Computed values

Formula & Symmetry & Method & 2p orbital population per O atom (occupied states) & Barycentre of the filled part of the O 2p band referenced to the valence band edge E$_v$ [eV] \\
\hline
SrO (strontia) & P6$_3$/mmc & DFT-r2SCAN & 5.4 & -1.20 \\